First-principles data

Calculations on the etch step F2(g) → F (on the site's neighbour Si) + F (on the site's own Si), with the surface's Si-Si (the named bond) parted (the first reaction of F2 near the Si-Si chain bond of (*Si)(*SiH)2SiH) on hydrogen-terminated silicon (110) with one Si-H bond per top-layer atom (1.25 nm² supercell) with HSE06-D3(BJ)//r²SCAN+rVV10 (remark: not checked against measurements; a state is metallic, and so sensitive to the k-mesh; a state may be no true minimum; a structure isn't fully relaxed; its electronic state is in doubt) yield a pre-reaction adsorption energy (negative = favorable) of 0.05 eV. With rev-vdW-DF2//r²SCAN+rVV10, we obtain for the etch step (*CH2)(*O)2SiF + CH3F(g) → (*CH2)(*O)SiF2 + *OCH3 (CH3F breaking the Si-O back bond; CH2 in place of one of the site's O neighbours) on α-cristobalite SiO2(101) with 4.9 single silanols per nm² (1.63 nm² cell) (remark: not checked against measurements) a pre-reaction adsorption energy (negative = favorable) of -0.40 eV, a reaction energy from separated reactants to product of 0.93 eV and a ΔE_r for the best of the sites examined (separated reactants to product) of 0.39 eV. With RPBE//r²SCAN+rVV10, we obtain for the reaction N-SiBr3* + NH3 → N-SiBr2(NH2)* + HBr (co-reactant's ligand exchange; following N-H* + SiBr4 → N-SiBr3* + HBr; the grafted Si is bonded to one NH of the surface) on β-Si3N4(0001) terminated with 6.0 NH2 and 6.0 NH groups per nm² (1.50 nm² surface cell) (remark: not checked against measurements) an adsorption energy prior to reaction (negative values indicate binding) of 0.16 eV, a ΔE_rxn (separated reactants → separated products) of 0.28 eV, an E_rxn at the preferred site among those considered (non-interacting reactants to non-interacting products) of 0.16 eV, a ΔE (separated reactants → adsorbed products, before desorption) of 0.28 eV and a gaseous product desorption energy of 0.01 eV. With HSE06-D3(BJ)//r²SCAN+rVV10, we obtain for the etch step (*Ge)(*GeF)2GeF + HF(g) → (*GeF)2GeF2 + *GeH (HF breaking the Ge-Ge back bond) on fluorine-terminated germanium (110) with one Ge-F bond per top-layer atom (1.36 nm² supercell) (remark: not checked against measurements) a pre-reaction adsorption energy (negative = favorable) of -0.28 eV and a reaction energy from separated reactants to product of 0.25 eV. With HSE06-D3(BJ)//r²SCAN+rVV10 with a ωB97M-V cluster correction, we obtain for the etch step Cl2(g) → 2 Cl (together on the site's own Si), with the surface's Ge-Si (the named bond) and Si-Cl parted, and Ge-Cl formed (the first reaction of Cl2 near the Si-Ge back bond of (*Ge)(*Si)SiCl2; once the site has reacted with 1 Cl2) on Si0.5Ge0.5(100)-(2×1), with one Cl on each dimer atom (surface unit cell of 1.22 nm²) (remark: not checked against measurements; includes the strain of a crowded layer; one random arrangement of the alloy) a pre-reaction adsorption energy, negative for a bound state of -0.21 eV and a reaction energy from the separated reactants to the product of -2.33 eV.